Calculated properties

r2SCAN meta-GGA run on VMo3N4 in P-6m2, +2.4% shear strain between [0001] and [1-100] finished: calculated band gap = 0.00 eV
HSE06 hybrid DFT run on Cu2HgGeSe2Te2 in Fmm2, (010)-plane biaxial strain: +1.6%, cell clamped out of plane (remark: doubtful) finished: calculated band gap = 0.35 eV
GW (G0W0@HSE06) run on MgYGaO4 in Imma finished: calculated band gap = 5.22 eV
LC-ωPBE run on Ti4Pt4Ge3Si in Pmm2 finished: calculated band gap = 5.87 eV
HSE06 hybrid DFT run on Mg2CdZnO4 in P-4m2, 4 GPa finished: calculated band gap = 2.99 eV
N12-SX run on Hf2SnSe6 in P-3m1, (0001) plane strained biaxially by +1.5% finished: calculated band gap = 1.27 eV
HSE06 hybrid DFT run on CdZn2Se3 in Imm2, 4 GPa finished: calculated band gap = 2.18 eV
r2SCAN meta-GGA run on MoVIr2 in P4/mmm, in the NbVIr2 lattice finished: calculated band gap = 0.00 eV